At the MS-B86bl level, a N-for-O substitution (NO) in tetragonal U4Te3O4 in I4/mmm, no. 139 (25% N) shows an average DOS within approximately ±0.4 eV of the Fermi level of 1.675 states/eV per atom, a spin polarisation of the electronic states near the Fermi level of 97.66 %, a net spin magnetisation per cell of 8.995 μ_B and a maximum local spin moment of 2.468 μ_B.